Computed values

ScHfB4 (Immm) by DFT (PBEsol) (remark: without LO-TO splitting) → highest zone-center phonon 820 cm⁻¹
ZrTiMo (P3m1) by PET-OMAD-S (machine-learned potential) → lowest optical phonon at the zone centre (negative if imaginary) 145.8 cm⁻¹
Mg3BeN2O (P4/mmm) by DFT (PBEsol) → electron effective mass 0.24 electron masses
TiClBr3 (Cc) by r²SCAN+D3(BJ) (remark: without LO-TO splitting) → highest zone-center phonon 426 cm⁻¹
Sr4ZnAu (P4/mmm) by DFT (r2SCAN) (remark: without LO-TO splitting) → highest zone-center phonon 121 cm⁻¹
Pd3Ir3GeSi2 (P-6) by BEEF-vdW → formation energy -0.4 eV per atom
LaInCN2O2 (P3m1), same cell size and shape as LaYCN2O2 by DFT (PBEsol) (remark: without LO-TO splitting) → highest zone-center phonon 2049 cm⁻¹
Lu2NbVO8 (I-4) by hybrid DFT (HSE06) (remark: doubtful: the cell and its end members may not have kept one structure) → energy of mixing from LuVO4 and LuNbO4 in the I41/a structure 5.529 meV/atom
RbAuH2 (R-3m) by DFT (r2SCAN) → volume 25 Å³ per atom
SnHfSi2O8 (Cmm2) by DFT (PBEsol) → static dielectric constant 21
chalcopyrite GaAlN2 by DFT (r2SCAN) → formation energy -1.2 eV per atom
Li2AlIrO4 (P2/m), (100)-plane biaxial strain: +1% by DSH → theoretical band gap 4.9 eV